h-BN, neutral vacant N site, N-rich / r2SCAN+rVV10 / formation energy before geometry optimization 8.44 eV / ΔM$_{tot}$ 1 Bohr magnetons
Cd$_4$SSe$_2$Te [I-42m, tetragonal], vacant S site / HSE06 hybrid DFT / transition level ε(2+/0) measured from the VBM 1.01 eV / transition level ε(2+/0) measured down from the CBM 0.55 eV
La2W2O9 [P-1], Mg on La's site, site 2i at 0.34 0.85 0.74 / r2SCAN with HSE06 band edges (remark: further charges may be stable) / E$_{ZPL}$ (electron capture, initial charge 0) 3.27 eV / Franck–Condon relaxation energy on electron trapping by the 0 charge state 1.35 eV / ⟨ħω⟩ (e⁻ capture, initial q = 0) 46 meV / Huang–Rhys factor (lower bound) for electron capture in the 0 charge state 29.4 / configuration-coordinate crossing-point barrier for electron capture by the 0 charge state 0.68 eV / vertical emission energy for radiative electron capture by the 0 state 1.92 eV
full-Heusler AlCo$_2$Fe, (111) facet, a half layer of Fe termination above Co / r2SCAN meta-GGA / vacuum work function 4.0 eV
alpha-quartz SiO2 [P3221], C on O's site next to F on O's site / HSE06 hybrid DFT (remark: C_O–F_O(-1) has rearranged away from the named sites) / complex binding energy (E$_F$ at the CBM, positive = bound) 0.26 eV
S$_2$Sc$_2$Se [Immm, orthorhombic], F atom occupying a Se lattice site, in the growth that favours it most / r2SCAN with HSE06 band edges / formation energy (E$_F$ = E$_g$/2) 0.68 eV
As$_4$In$_2$MgSn [I-42m, tetragonal] / r2SCAN+rVV10 with HSE06 band edges / p-type Fermi-level pinning energy relative to the valence band maximum 0.53 eV / E$_C$ − E$_F$ at the n-type dopability limit -0.19 eV
Cu$_2$Rb$_2$S$_4$Ti [P4$_2$/mcm, tetragonal], Co atom occupying a Cu lattice site / r2SCAN with HSE06 band edges (remark: further charges may be stable) / no. of unpaired electrons for defect charge +1 3 / no. of unpaired electrons for defect charge 0 2 / no. of unpaired electrons for defect charge -1 1
TaNiB [Cmcm], (110) surface, ending in Ta over Ni / r2SCAN meta-GGA / outward shift δz of outer Ta atoms with respect to mid-slab -0.17 Å
tetragonal MgMoO$_6$Sr$_2$, Sr antisite on the Mg site / r2SCAN with HSE06 band edges / transition level ε(4+/+) measured from the VBM 0.86 eV / transition level ε(4+/+) measured down from the CBM 2.68 eV / transition level ε(+/0) measured from the VBM 0.99 eV / donor ionization energy (+/0) 2.55 eV
Al$_2$C$_3$Ti$_5$ MAX phase, dilute O atom occupying a C lattice site / r2SCAN meta-GGA (remark: with a chemical potential of -1.88 eV for the replaced atom) / solution energy relative to the elemental solute -5.80 eV
F$_3$La [P-3c1, trigonal], (0001) facet, 3 F termination above F, from the bulk band edges / r2SCAN meta-GGA / EA 2.1 eV